Relaxed structures from a DFT study of Cl on C's site at the C core of the basal 90° Shockley partial in SiC (P63mc)

They can include metastable forms and reference structures, such as a clean host or a free molecule. Learned potentials proposed many of the starting structures, and made any amorphous part.

The defect in the dipole's cell (C447ClSi448, charge +1), relaxed in r2SCAN:
896
Lattice="19.5304 -20.1947 -1.4829 17.7455 20.1947 1.5496 0 0 12.3107" pbc="T T T"
C 6.991 -2.989 -0.055
Si 5.305 -2.248 -0.066
C 19.097 -17.97 -0.025
Si 20.893 -17.346 -0.02
C 20.98 -15.451 -0.001
C 15.688 -15.424 -0.012
Si 17.461 -14.803 -0.004
Si 22.772 -14.826 0.007
C 17.499 -12.908 0.015
C 22.814 -12.92 0.028
Si 15.737 -12.278 0.015
Si 21.041 -12.287 0.025
Si 26.386 -12.312 0.048
C 10.429 -10.412 0.021
C 15.738 -10.398 0.031
C 21.053 -10.391 0.041
Si 13.966 -9.784 0.031
Si 19.274 -9.762 0.04
C 8.647 -7.947 0.006
C 13.946 -7.904 0.048
Si 10.417 -7.357 0.034
C 31.81 -5.318 0.028
Si 6.919 -4.849 -0.018
Si 28.18 -4.576 0.036
C 33.731 -2.812 -0.003
C 28.169 -2.602 0.001
Si 31.964 -2.15 -0.021
C 26.399 -10.397 0.053
Si 24.619 -9.747 0.05
C 19.253 -7.864 0.056
C 24.616 -7.831 0.064
C 29.972 -7.827 0.051
Si 15.702 -7.263 0.055
Si 21.026 -7.232 0.063
Si 26.4 -7.178 0.066
C 10.409 -5.498 0.054
C 15.65 -5.375 0.077
C 20.972 -5.339 0.083
C 26.384 -5.257 0.079
Si 12.14 -4.824 0.077
Si 17.4 -4.729 0.083
Si 22.742 -4.693 0.092
C 12.077 -2.934 0.116
C 17.282 -2.835 0.103
C 22.625 -2.799 0.121
Si 15.491 -2.221 0.111
Si 20.801 -2.187 0.112
Si 26.228 -2.076 0.13
C 15.257 -0.335 0.132
C 20.583 -0.303 0.131
Si 18.781 0.324 0.117
Si 10.314 -2.406 0.151
Si 13.436 0.276 0.182
Si 24.053 0.37 0.191
C 25.845 -0.22 0.298
C 9.85 -0.578 0.475
C 8.27 -0.548 1.147
C 29.618 -0.195 1.303
Si 4.682 0.3 1.43
Si 31.407 0.386 1.427
Si 18.239 -17.333 1.515
C 23.65 -15.465 1.547
C 18.326 -15.441 1.533
Si 14.832 -14.778 1.53
Si 20.107 -14.812 1.54
Si 7.763 -7.352 1.542
C 7.775 -5.497 1.527
C 4.417 -2.881 1.474
C 30.996 -2.76 1.531
Si 7.868 -2.388 1.458
Si 2.692 -2.213 1.473
Si 34.662 -2.186 1.531
Si 29.207 -2.051 1.5
C 2.878 -0.317 1.454
C 34.87 -0.292 1.495
Si 36.671 0.332 1.513
C 4.912 2.191 1.464
C 31.584 2.275 1.5
Si 6.748 2.782 1.468
Si 33.357 2.881 1.515
Si 28.166 3.021 1.525
C 6.81 4.686 1.509
C 28.179 4.87 1.54
Si 29.948 5.451 1.539
C 12.206 9.776 1.549
Si 10.429 10.438 1.542
Si 15.776 10.408 1.55
C 15.798 12.309 1.531
C 21.097 12.284 1.538
Si 17.582 12.932 1.53
Si 22.866 12.888 1.54
Si 12.24 12.975 1.528
C 17.64 14.824 1.511
C 22.9 14.762 1.521
Si 14.096 15.485 1.506
Si 19.429 15.452 1.509
C 19.545 17.349 1.483
Si 17.801 17.995 1.48
C 14.857 -12.894 1.55
C 20.151 -12.912 1.559
C 25.486 -12.941 1.583
Si 13.092 -12.274 1.55
Si 18.383 -12.284 1.558
Si 23.709 -12.293 1.572
C 13.088 -10.406 1.565
C 18.39 -10.394 1.574
C 23.725 -10.388 1.585
Si 11.314 -9.808 1.562
Si 16.616 -9.768 1.574
Si 21.943 -9.755 1.584
Si 27.29 -9.746 1.595
C 11.303 -7.942 1.57
C 16.592 -7.876 1.59
C 21.93 -7.851 1.599
C 27.296 -7.819 1.601
Si 13.057 -7.303 1.586
Si 18.357 -7.245 1.597
Si 23.709 -7.21 1.605
Si 29.079 -7.171 1.589
C 13.022 -5.425 1.608
C 18.3 -5.356 1.617
C 23.668 -5.311 1.624
C 29.092 -5.237 1.577
Si 9.533 -4.919 1.6
Si 14.758 -4.755 1.618
Si 20.061 -4.715 1.625
Si 30.922 -4.66 1.564
Si 25.448 -4.646 1.629
C 14.655 -2.86 1.645
C 19.94 -2.821 1.647
Si 18.136 -2.202 1.643
C 10.503 2.082 1.639
C 15.944 2.202 1.633
C 21.254 2.23 1.638
C 26.431 2.391 1.636
Si 12.303 2.772 1.634
Si 17.71 2.84 1.628
Si 22.992 2.878 1.641
C 12.236 4.67 1.595
C 17.618 4.727 1.604
C 22.924 4.762 1.608
Si 8.616 5.292 1.561
Si 14.023 5.334 1.596
Si 19.384 5.367 1.603
Si 24.666 5.433 1.594
C 8.635 7.219 1.553
C 13.992 7.239 1.574
C 19.341 7.259 1.581
C 24.644 7.304 1.576
C 29.954 7.321 1.558
Si 12.204 7.865 1.565
Si 17.561 7.882 1.576
Si 22.87 7.896 1.578
Si 28.18 7.922 1.561
C 17.55 9.771 1.556
C 22.857 9.769 1.563
Si 21.088 10.398 1.557
Si 26.397 10.381 1.565
C 9.546 -3.087 1.653
C 25.354 -2.746 1.666
Si 12.873 -2.264 1.666
Si 23.493 -2.157 1.664
C 12.573 -0.38 1.741
C 17.929 -0.316 1.654
C 23.225 -0.279 1.715
Si 16.12 0.311 1.661
Si 21.429 0.339 1.673
Si 10.695 0.187 1.904
Si 26.625 0.545 1.881
Si 7.467 0.211 2.781
Si 28.831 0.549 2.806
C 5.598 -0.358 2.913
C 7.002 -2.979 3.01
Si 5.318 -2.253 2.995
C 32.231 -0.263 2.98
Si 2.041 0.323 2.99
Si 34.027 0.349 3.028
C 7.674 2.109 2.987
C 2.227 2.216 3.003
C 29.007 2.396 3.042
Si 4.039 2.834 3.002
Si 30.766 2.943 3.046
Si 5.921 5.34 3.046
C 14.972 14.84 3.048
Si 16.773 15.465 3.046
C 16.888 17.362 3.024
C 19.094 -17.969 3.054
Si 20.89 -17.342 3.058
C 15.688 -15.425 3.066
C 20.979 -15.448 3.077
Si 17.461 -14.802 3.074
Si 22.77 -14.823 3.086
C 17.499 -12.908 3.093
C 22.813 -12.919 3.107
Si 15.737 -12.278 3.092
Si 21.04 -12.286 3.103
Si 26.386 -12.311 3.127
C 10.429 -10.415 3.098
C 15.738 -10.397 3.108
C 21.053 -10.391 3.118
C 26.399 -10.396 3.131
Si 13.966 -9.783 3.107
Si 19.274 -9.761 3.117
Si 24.619 -9.747 3.128
C 8.648 -7.952 3.084
C 13.945 -7.902 3.121
C 19.253 -7.864 3.133
C 24.616 -7.831 3.142
C 29.972 -7.826 3.129
Si 10.42 -7.361 3.11
Si 15.702 -7.263 3.13
Si 21.026 -7.232 3.141
Si 26.4 -7.178 3.144
C 10.414 -5.509 3.13
C 31.81 -5.318 3.106
Si 6.926 -4.853 3.051
Si 12.142 -4.825 3.15
Si 28.179 -4.576 3.114
C 33.73 -2.812 3.075
C 28.169 -2.602 3.079
Si 31.963 -2.15 3.057
C 34.201 2.239 3.053
Si 9.532 2.699 3.13
C 9.526 4.628 3.114
C 14.94 4.711 3.139
C 20.28 4.739 3.146
C 25.547 4.834 3.134
C 30.812 4.817 3.073
Si 11.319 5.3 3.125
Si 16.716 5.357 3.138
Si 22.035 5.384 3.142
Si 27.302 5.467 3.09
C 11.31 7.22 3.106
C 16.673 7.253 3.117
C 21.998 7.269 3.12
C 27.296 7.328 3.098
Si 9.53 7.868 3.092
Si 14.887 7.875 3.11
Si 20.222 7.885 3.117
Si 25.521 7.913 3.111
C 9.537 9.788 3.082
C 14.882 9.772 3.091
C 20.207 9.768 3.098
C 25.511 9.775 3.105
Si 13.105 10.418 3.085
Si 18.438 10.405 3.092
Si 23.737 10.386 3.1
C 13.125 12.328 3.07
C 18.455 12.299 3.072
C 23.737 12.26 3.083
Si 14.918 12.945 3.067
Si 20.23 12.918 3.073
C 20.281 14.806 3.053
Si 22.058 15.421 3.054
C 15.651 -5.377 3.151
C 20.973 -5.34 3.16
C 26.384 -5.257 3.157
Si 17.401 -4.73 3.158
Si 22.743 -4.694 3.169
C 12.085 -2.937 3.192
C 17.286 -2.836 3.179
C 22.627 -2.8 3.197
Si 10.318 -2.417 3.216
Si 15.496 -2.22 3.183
Si 20.804 -2.187 3.188
Si 26.228 -2.076 3.208
C 15.271 -0.333 3.206
C 20.588 -0.304 3.205
Si 13.448 0.281 3.24
Si 18.789 0.324 3.188
C 13.253 2.171 3.177
C 18.614 2.216 3.17
C 23.869 2.261 3.187
Si 15.031 2.823 3.166
Si 20.366 2.854 3.172
Si 25.572 2.971 3.173
Si 24.052 0.37 3.269
C 25.844 -0.22 3.376
C 9.891 -0.587 3.516
C 8.309 -0.556 4.199
C 29.617 -0.195 4.381
C 4.43 -2.875 4.545
Si 7.884 -2.389 4.527
Si 2.703 -2.213 4.545
C 2.92 -0.317 4.512
Si 4.749 0.294 4.476
Si 31.407 0.386 4.505
C 4.932 2.186 4.53
Si 6.77 2.77 4.534
C 17.984 19.891 4.541
Si 18.238 -17.332 4.593
C 23.654 -15.469 4.62
C 18.325 -15.44 4.611
Si 14.832 -14.778 4.608
Si 20.106 -14.811 4.618
C 14.857 -12.894 4.628
C 20.15 -12.912 4.638
Si 13.093 -12.275 4.627
Si 18.383 -12.284 4.636
C 13.09 -10.408 4.642
Si 11.315 -9.812 4.639
C 11.306 -7.949 4.646
Si 7.764 -7.353 4.617
C 7.777 -5.495 4.602
Si 30.922 -4.66 4.642
C 30.995 -2.76 4.609
Si 34.661 -2.185 4.609
Si 29.207 -2.051 4.578
C 34.866 -0.292 4.574
Si 36.665 0.334 4.591
C 31.583 2.275 4.578
Si 33.357 2.881 4.593
Si 28.166 3.021 4.603
C 6.818 4.678 4.581
C 28.179 4.87 4.618
Si 8.621 5.294 4.634
Si 29.949 5.45 4.617
C 8.635 7.221 4.631
C 29.954 7.32 4.636
Si 12.206 7.868 4.642
Si 28.181 7.92 4.638
C 12.207 9.778 4.626
C 17.551 9.772 4.634
C 22.856 9.767 4.641
Si 10.429 10.439 4.62
Si 15.776 10.409 4.627
Si 21.088 10.397 4.635
Si 26.397 10.379 4.643
C 15.798 12.309 4.609
C 21.097 12.284 4.615
Si 17.581 12.932 4.608
Si 22.868 12.886 4.617
Si 12.24 12.975 4.606
C 17.638 14.823 4.589
C 22.903 14.763 4.598
Si 14.095 15.485 4.584
Si 19.426 15.451 4.588
C 19.541 17.347 4.565
Si 17.798 17.995 4.561
C 25.488 -12.946 4.659
Si 23.711 -12.294 4.65
C 18.39 -10.394 4.652
C 23.726 -10.389 4.663
Si 16.616 -9.768 4.651
Si 21.943 -9.755 4.662
Si 27.291 -9.746 4.673
C 16.592 -7.877 4.667
C 21.93 -7.851 4.677
C 27.296 -7.819 4.679
Si 13.059 -7.306 4.66
Si 18.358 -7.246 4.674
Si 23.709 -7.21 4.683
Si 29.079 -7.17 4.667
C 13.027 -5.429 4.682
C 18.302 -5.357 4.693
C 23.668 -5.311 4.702
C 29.091 -5.237 4.655
Si 9.539 -4.926 4.666
Si 14.763 -4.758 4.692
Si 20.062 -4.716 4.702
Si 25.448 -4.646 4.707
C 9.557 -3.094 4.726
C 14.666 -2.862 4.719
C 19.945 -2.822 4.723
C 25.354 -2.746 4.744
Si 12.888 -2.266 4.729
Si 18.144 -2.203 4.717
Si 23.492 -2.157 4.742
C 17.947 -0.317 4.725
Si 16.15 0.313 4.723
C 10.519 2.087 4.705
C 15.954 2.204 4.706
C 21.253 2.23 4.717
C 26.43 2.391 4.714
Si 12.318 2.779 4.701
Si 17.716 2.842 4.704
Si 22.991 2.878 4.719
C 12.242 4.675 4.671
C 17.622 4.729 4.681
C 22.924 4.762 4.685
Si 14.028 5.338 4.671
Si 19.386 5.368 4.68
Si 24.666 5.432 4.672
C 13.994 7.242 4.652
C 19.342 7.26 4.659
C 24.644 7.303 4.654
Si 17.562 7.883 4.653
Si 22.87 7.895 4.656
C 12.61 -0.376 4.806
C 23.223 -0.279 4.794
Si 21.427 0.339 4.751
Si 10.73 0.191 4.906
Si 26.625 0.545 4.959
Si 7.5 0.209 5.87
Si 28.831 0.549 5.885
C 5.623 -0.358 5.985
C 19.097 -17.97 6.129
Si 20.895 -17.345 6.133
C 15.687 -15.424 6.144
Si 6.928 -4.851 6.125
C 7.013 -2.975 6.082
Si 5.327 -2.251 6.07
Si 31.962 -2.15 6.135
C 32.23 -0.263 6.058
Si 2.056 0.323 6.053
Si 34.026 0.349 6.106
C 7.693 2.107 6.062
C 2.233 2.215 6.074
C 34.2 2.239 6.131
C 29.007 2.396 6.12
Si 4.048 2.829 6.073
Si 30.766 2.943 6.124
Si 5.926 5.333 6.121
C 13.125 12.328 6.148
Si 14.918 12.945 6.145
Si 20.231 12.919 6.15
C 14.971 14.84 6.126
C 20.285 14.807 6.13
Si 22.063 15.423 6.128
Si 16.772 15.465 6.124
C 16.885 17.362 6.102
C 20.981 -15.451 6.154
Si 17.461 -14.802 6.152
Si 22.773 -14.827 6.162
C 17.499 -12.908 6.171
C 22.814 -12.922 6.184
Si 15.737 -12.279 6.17
Si 21.041 -12.287 6.18
Si 26.387 -12.315 6.204
C 10.43 -10.413 6.177
C 15.738 -10.398 6.186
C 21.053 -10.391 6.196
C 26.4 -10.398 6.208
Si 13.967 -9.785 6.183
Si 19.274 -9.762 6.195
Si 24.62 -9.748 6.206
C 8.648 -7.952 6.161
C 13.947 -7.906 6.197
C 19.253 -7.864 6.212
C 24.617 -7.832 6.219
C 29.972 -7.826 6.207
Si 10.423 -7.372 6.182
Si 15.704 -7.265 6.207
Si 21.026 -7.232 6.219
Si 26.4 -7.178 6.221
C 10.421 -5.521 6.197
C 15.656 -5.379 6.226
C 20.972 -5.34 6.238
C 26.384 -5.257 6.235
C 31.81 -5.318 6.184
Si 12.15 -4.835 6.22
Si 17.406 -4.732 6.234
Si 22.742 -4.694 6.247
Si 28.179 -4.576 6.191
C 33.729 -2.812 6.153
C 28.168 -2.602 6.157
C 13.274 2.178 6.248
C 18.612 2.215 6.25
Si 9.545 2.712 6.185
Si 15.047 2.831 6.24
C 9.533 4.632 6.187
C 14.946 4.717 6.216
C 20.279 4.739 6.224
C 25.547 4.834 6.212
C 30.812 4.817 6.151
Si 11.325 5.308 6.198
Si 16.721 5.36 6.215
Si 22.035 5.383 6.22
Si 27.302 5.467 6.168
C 11.313 7.223 6.183
C 16.675 7.255 6.195
C 21.998 7.269 6.198
C 27.296 7.328 6.176
Si 9.53 7.868 6.17
Si 14.89 7.879 6.187
Si 20.222 7.885 6.195
Si 25.52 7.912 6.189
C 9.537 9.788 6.16
C 14.883 9.774 6.169
C 20.207 9.768 6.177
C 25.511 9.774 6.183
Si 13.105 10.418 6.163
Si 18.438 10.405 6.17
Si 23.737 10.385 6.177
C 18.456 12.3 6.15
C 23.738 12.259 6.16
C 12.1 -2.944 6.259
C 17.297 -2.839 6.255
C 22.626 -2.8 6.276
Si 10.341 -2.42 6.266
Si 15.515 -2.224 6.252
Si 20.802 -2.188 6.267
Si 26.227 -2.076 6.286
C 15.322 -0.335 6.264
C 20.585 -0.304 6.286
Si 13.542 0.289 6.269
Si 18.785 0.324 6.271
Si 24.051 0.37 6.347
C 23.869 2.261 6.265
Si 20.364 2.853 6.251
Si 25.572 2.971 6.251
C 25.843 -0.22 6.454
C 9.935 -0.587 6.558
C 8.334 -0.555 7.301
C 29.617 -0.195 7.459
Si 4.734 0.294 7.539
C 4.431 -2.874 7.617
Si 7.883 -2.38 7.606
Si 2.704 -2.212 7.618
C 2.911 -0.317 7.578
C 34.871 -0.292 7.649
Si 11.031 0.31 7.65
Si 31.406 0.386 7.583
C 4.934 2.184 7.601
Si 6.775 2.76 7.611
C 19.546 17.348 7.637
Si 17.801 17.996 7.635
C 17.993 19.892 7.608
Si 18.24 -17.333 7.669
C 23.655 -15.474 7.697
C 18.326 -15.441 7.688
Si 14.832 -14.777 7.686
Si 20.108 -14.813 7.695
C 14.857 -12.893 7.706
C 20.151 -12.913 7.715
C 25.488 -12.947 7.735
Si 13.092 -12.273 7.706
Si 18.383 -12.284 7.714
Si 23.711 -12.296 7.727
C 13.089 -10.404 7.72
C 18.39 -10.395 7.73
C 23.726 -10.39 7.741
Si 11.314 -9.808 7.72
Si 16.616 -9.768 7.729
Si 21.943 -9.756 7.739
C 11.304 -7.94 7.73
C 16.591 -7.876 7.746
Si 7.76 -7.357 7.694
Si 13.064 -7.315 7.736
Si 29.079 -7.171 7.745
C 7.772 -5.5 7.678
C 29.091 -5.237 7.732
Si 9.53 -4.961 7.716
Si 30.922 -4.66 7.72
C 30.995 -2.76 7.687
Si 34.663 -2.185 7.686
Si 29.207 -2.051 7.656
Si 36.673 0.333 7.665
C 31.583 2.275 7.656
Si 33.357 2.882 7.671
Si 28.166 3.021 7.68
C 6.821 4.671 7.657
C 12.253 4.693 7.747
C 28.179 4.87 7.696
Si 8.624 5.285 7.711
Si 14.037 5.347 7.749
Si 29.949 5.45 7.695
C 8.637 7.215 7.709
C 13.997 7.246 7.729
C 19.342 7.259 7.737
C 24.644 7.303 7.733
C 29.955 7.321 7.714
Si 12.207 7.868 7.721
Si 17.562 7.883 7.732
Si 22.87 7.895 7.734
Si 28.181 7.921 7.717
C 12.207 9.778 7.705
C 17.551 9.772 7.712
C 22.856 9.767 7.719
Si 10.429 10.439 7.698
Si 15.777 10.409 7.706
Si 21.088 10.398 7.712
Si 26.397 10.378 7.72
C 15.798 12.31 7.687
C 21.098 12.284 7.693
Si 17.582 12.932 7.686
Si 22.868 12.888 7.694
Si 12.24 12.975 7.684
C 17.64 14.824 7.666
C 22.906 14.765 7.674
Si 14.095 15.485 7.662
Si 19.429 15.452 7.664
Si 27.291 -9.748 7.75
C 21.93 -7.851 7.755
C 27.296 -7.82 7.757
Si 18.357 -7.246 7.753
Si 23.709 -7.211 7.761
C 13.038 -5.439 7.752
C 18.301 -5.356 7.773
C 23.667 -5.311 7.78
Si 14.775 -4.762 7.767
Si 20.061 -4.715 7.781
Si 25.448 -4.646 7.785
C 9.553 -3.121 7.758
C 14.682 -2.865 7.791
C 19.942 -2.822 7.804
C 25.353 -2.746 7.822
Si 12.917 -2.279 7.781
Si 18.139 -2.203 7.8
Si 23.492 -2.157 7.82
C 12.733 -0.376 7.816
C 17.934 -0.317 7.814
Si 16.132 0.311 7.818
Si 21.426 0.339 7.831
C 10.565 2.111 7.756
C 15.947 2.203 7.791
C 21.253 2.23 7.795
C 26.43 2.391 7.792
Si 12.354 2.818 7.777
Si 17.713 2.841 7.785
Si 22.991 2.878 7.797
C 17.62 4.728 7.76
C 22.923 4.762 7.763
Si 19.386 5.368 7.759
Si 24.666 5.432 7.75
C 23.223 -0.279 7.872
Si 26.625 0.545 8.036
C 5.56 -0.358 9.05
Si 28.831 0.549 8.962
Si 5.322 -2.248 9.146
C 32.232 -0.263 9.135
Si 7.42 0.202 9.052
Si 2.057 0.32 9.129
C 7.684 2.102 9.147
Si 4.05 2.823 9.149
C 19.098 -17.971 9.206
Si 20.895 -17.347 9.21
C 20.981 -15.452 9.231
C 15.688 -15.424 9.221
Si 17.461 -14.803 9.229
Si 22.773 -14.828 9.239
C 17.499 -12.908 9.249
Si 15.737 -12.278 9.248
C 8.649 -7.943 9.24
Si 6.932 -4.836 9.206
C 7.018 -2.963 9.158
C 33.731 -2.812 9.23
C 28.168 -2.602 9.234
Si 31.963 -2.15 9.213
Si 34.029 0.349 9.182
C 2.235 2.212 9.15
C 34.201 2.239 9.208
C 29.007 2.396 9.198
Si 30.766 2.943 9.202
C 30.811 4.818 9.229
Si 5.926 5.331 9.197
Si 27.302 5.467 9.246
Si 9.53 7.865 9.247
C 9.537 9.786 9.238
C 14.883 9.773 9.248
Si 13.105 10.417 9.241
Si 18.438 10.405 9.248
C 13.125 12.328 9.226
C 18.456 12.3 9.228
C 23.736 12.259 9.238
Si 14.918 12.945 9.223
Si 20.232 12.92 9.228
C 14.972 14.84 9.204
C 20.286 14.808 9.207
Si 22.065 15.425 9.205
Si 16.774 15.465 9.201
C 16.888 17.362 9.178
C 22.814 -12.922 9.26
Si 21.041 -12.287 9.258
Si 26.387 -12.316 9.28
C 10.429 -10.412 9.255
C 15.738 -10.397 9.264
C 21.053 -10.392 9.274
C 26.4 -10.399 9.285
Si 13.966 -9.784 9.263
Si 19.274 -9.762 9.273
Si 24.62 -9.749 9.283
C 13.945 -7.903 9.279
C 19.253 -7.864 9.29
C 24.617 -7.832 9.297
C 29.972 -7.827 9.284
Si 10.421 -7.355 9.269
Si 15.703 -7.264 9.288
Si 21.026 -7.232 9.296
Si 26.4 -7.178 9.299
C 10.417 -5.479 9.287
C 15.651 -5.376 9.309
C 20.972 -5.34 9.316
C 26.384 -5.257 9.313
C 31.81 -5.318 9.262
Si 12.189 -4.868 9.299
Si 17.402 -4.73 9.316
Si 22.742 -4.694 9.325
Si 28.179 -4.576 9.269
C 12.147 -2.97 9.328
Si 10.377 -2.783 9.314
C 17.286 -2.836 9.338
Si 15.497 -2.221 9.343
Si 20.801 -2.187 9.346
C 13.251 2.176 9.336
C 18.611 2.215 9.329
C 23.869 2.261 9.342
Si 9.536 2.675 9.274
Si 15.036 2.824 9.326
Si 20.364 2.853 9.329
Si 25.572 2.971 9.328
C 9.535 4.608 9.262
C 14.941 4.712 9.296
C 20.279 4.739 9.302
C 25.547 4.834 9.29
Si 11.323 5.299 9.28
Si 16.718 5.357 9.295
Si 22.034 5.383 9.298
C 11.311 7.218 9.261
C 16.674 7.253 9.273
C 21.997 7.269 9.276
C 27.296 7.329 9.254
Si 14.888 7.877 9.267
Si 20.222 7.886 9.273
Si 25.521 7.914 9.268
C 20.208 9.769 9.255
C 25.511 9.777 9.262
Si 23.736 10.386 9.255
C 22.625 -2.799 9.354
Si 26.227 -2.076 9.364
Cl 10.142 -0.539 9.375
C 15.267 -0.334 9.37
C 20.583 -0.304 9.365
Si 13.454 0.291 9.404
Si 18.782 0.324 9.353
Si 24.051 0.37 9.425
C 25.843 -0.22 9.532
C 29.619 -0.195 10.536
C 7.934 -0.52 10.602
Si 4.722 0.284 10.643
Si 18.241 -17.334 10.747
C 4.431 -2.872 10.7
Si 7.824 -2.315 10.719
Si 2.702 -2.213 10.698
Si 29.207 -2.051 10.734
C 2.901 -0.319 10.665
C 34.871 -0.292 10.727
Si 36.673 0.332 10.742
Si 31.408 0.386 10.66
C 4.929 2.178 10.684
C 31.584 2.275 10.733
Si 6.766 2.767 10.699
Si 33.358 2.881 10.748
C 6.816 4.676 10.735
C 17.641 14.824 10.744
Si 14.096 15.485 10.739
Si 19.43 15.453 10.741
C 19.548 17.349 10.714
Si 17.803 17.995 10.712
C 17.994 19.891 10.685
C 23.653 -15.471 10.775
C 18.326 -15.442 10.765
Si 14.832 -14.777 10.763
Si 20.108 -14.813 10.772
C 14.857 -12.893 10.783
C 20.151 -12.913 10.792
C 25.487 -12.944 10.813
Si 13.092 -12.273 10.784
Si 18.383 -12.284 10.791
Si 23.71 -12.294 10.804
C 13.088 -10.404 10.799
C 18.39 -10.395 10.808
C 23.726 -10.39 10.818
Si 11.313 -9.807 10.796
Si 16.616 -9.768 10.807
Si 21.943 -9.755 10.817
Si 27.291 -9.748 10.828
C 11.303 -7.938 10.806
C 16.591 -7.876 10.824
C 21.93 -7.851 10.833
C 27.296 -7.82 10.834
Si 7.763 -7.346 10.775
Si 13.062 -7.311 10.824
Si 18.357 -7.245 10.831
Si 23.709 -7.21 10.839
Si 29.079 -7.171 10.822
C 7.773 -5.485 10.761
C 29.092 -5.237 10.81
Si 9.521 -4.914 10.846
Si 30.922 -4.66 10.797
C 30.996 -2.76 10.764
Si 34.663 -2.186 10.763
Si 28.166 3.022 10.758
C 12.234 4.668 10.829
C 17.618 4.727 10.838
C 22.924 4.762 10.841
C 28.179 4.871 10.774
Si 8.621 5.281 10.788
Si 14.024 5.333 10.829
Si 19.384 5.367 10.836
Si 24.666 5.433 10.828
Si 29.948 5.451 10.772
C 8.637 7.212 10.784
C 13.992 7.238 10.807
C 19.341 7.259 10.815
C 24.644 7.303 10.81
C 29.954 7.322 10.791
Si 12.204 7.865 10.799
Si 17.561 7.882 10.81
Si 22.87 7.896 10.812
Si 28.18 7.921 10.795
C 12.206 9.776 10.782
C 17.551 9.772 10.79
C 22.856 9.768 10.797
Si 10.429 10.438 10.776
Si 15.777 10.409 10.784
Si 21.089 10.399 10.79
Si 26.398 10.382 10.799
C 15.798 12.31 10.765
C 21.1 12.287 10.771
Si 17.582 12.933 10.763
Si 22.87 12.892 10.772
Si 12.24 12.975 10.762
C 22.909 14.771 10.752
C 13.03 -5.434 10.85
C 18.3 -5.356 10.851
C 23.668 -5.311 10.858
Si 14.764 -4.756 10.854
Si 20.06 -4.715 10.859
Si 25.448 -4.646 10.862
C 9.541 -3.038 10.873
C 14.654 -2.857 10.879
C 19.94 -2.821 10.881
C 25.354 -2.746 10.899
Si 12.873 -2.266 10.907
Si 18.136 -2.202 10.879
Si 23.492 -2.157 10.898
C 17.928 -0.316 10.891
C 23.223 -0.278 10.949
Si 16.121 0.31 10.901
Si 21.427 0.339 10.908
C 10.49 2.079 10.876
C 15.944 2.202 10.87
C 21.253 2.23 10.873
C 26.431 2.391 10.869
Si 12.312 2.775 10.867
Si 17.71 2.84 10.864
Si 22.992 2.878 10.874
C 12.547 -0.378 10.977
Si 26.625 0.545 11.113
Si 10.691 0.268 11.303
Si 28.832 0.549 12.039
Si 7.316 0.216 12.089
C 5.492 -0.352 12.215
C 32.232 -0.263 12.213
Si 2.05 0.319 12.215
C 7.64 2.115 12.246
C 2.231 2.211 12.23
Si 4.044 2.825 12.231
Si 34.029 0.349 12.26
C 34.202 2.239 12.286
C 29.008 2.396 12.275
Si 30.766 2.943 12.279
C 9.52 4.622 12.348
C 30.812 4.818 12.306
Si 5.924 5.335 12.276
Si 27.302 5.467 12.323
C 11.309 7.216 12.339
C 27.295 7.329 12.332
Si 9.529 7.864 12.325
Si 14.886 7.874 12.344
Si 25.521 7.914 12.344
C 9.536 9.786 12.315
C 14.882 9.771 12.325
C 20.208 9.769 12.331
C 25.512 9.777 12.338
Si 13.104 10.417 12.319
Si 18.438 10.405 12.325
Si 23.737 10.388 12.333
C 13.125 12.327 12.303
C 18.456 12.3 12.305
C 23.739 12.264 12.316
Si 14.918 12.945 12.3
Si 20.232 12.92 12.306
C 14.972 14.84 12.281
C 20.286 14.809 12.285
Si 22.064 15.427 12.284
Si 16.774 15.465 12.279
C 16.889 17.362 12.255
C 13.244 2.166 12.415
C 18.611 2.216 12.406
C 23.87 2.261 12.42
Si 9.496 2.697 12.383
Si 15.026 2.82 12.403
Si 20.364 2.853 12.406
Si 25.572 2.972 12.406
C 14.937 4.709 12.373
C 20.279 4.739 12.38
C 25.547 4.834 12.367
Si 11.316 5.295 12.361
Si 16.714 5.355 12.372
Si 22.034 5.383 12.376
C 16.672 7.252 12.35
C 21.997 7.269 12.354
Si 20.222 7.885 12.35
C 17.989 19.891 13.766
